DFT results

| Crystal | Symmetry | System | Theory | Result |
|---|---|---|---|---|
| hexagonal close-packed Ru | - | - | r²SCAN | density of states within about 0.2 eV of the Fermi energy 0.756 states/eV per atom |
| ScZr2C3 (scandium zirconium carbide) | I4/mmm, #139 | - | revTPSS | density of states within about 0.2 eV of the Fermi energy 0.319 states/eV per atom |
| MgAg2In | Fm-3m | on the lattice of LiAg2In | rVV10 | density of states within about 0.2 eV of the Fermi energy 0.204 states/eV per atom; Fermi-surface average of vF 14.36 10⁵ m/s |
| AgPd2Ge | Fm-3m | on the lattice of LiPd2Ge | GGA-PBE | density of states within about 0.2 eV of the Fermi energy 0.380 states/eV per atom; Fermi-surface average of vF 8.742 10⁵ m/s |
| NiAs-type TiS | - | - | LAK | density of states within about 0.2 eV of the Fermi energy 0.617 states/eV per atom |
| ZrNbNi2 | Pm | - | GGA-PBEsol | density of states within about 0.2 eV of the Fermi energy 1.099 states/eV per atom; Fermi-surface average of vF 1.889 10⁵ m/s |
| NbWMoSi6 (niobium tungsten molybdenum silicide) | Fmm2, #42 | (001)-plane biaxial strain: -0.8% | LDA | density of states within about 0.2 eV of the Fermi energy 0.279 states/eV per atom |
| FeCoPdRu intermetallic | Pmmm, #47 | using the FeCoPdNi cell parameters | GGA-PBEsol | density of states within about 0.2 eV of the Fermi energy 1.181 states/eV per atom; Fermi-surface average of vF 3.123 10⁵ m/s; spin polarisation in the vicinity of the Fermi level 12.81 %; maximum local spin moment 2.298 μ_B |